DFT results

An O atom (neighbours Ga at 1.86 Å (which has 4 O), Zn at 1.99 Å (4 O), In at 2.14 Å (6 O); 2.71 Å from the defect) at an O vacancy (charge 0; the missing O was bonded to 3 In and 1 Zn; nearest metals In at 1.5 Å, In at 2.0 Å, In at 2.4 Å, Zn at 2.5 Å and Zn at 3.1 Å) in amorphous InGaZnO4 was studied in LAK on r²SCAN geometries (remark: such values missed their lab check; a learned potential made the glass), where its ¹⁷O quadrupole coupling constant (C_Q) equals 3.52 MHz and its asymmetry parameter of the nuclear quadrupole interaction equals 0.61.